Computed values

[PBEsol] Au3In2Sb5 (space group R3m): length of lattice vector a = 4.449 Å, unit-cell parameter c = 53.78 Å, density = 7.724 g/cm³, average nearest-neighbor distance ⟨dNN⟩ = 2.684 Å, smallest interatomic separation = 2.640 Å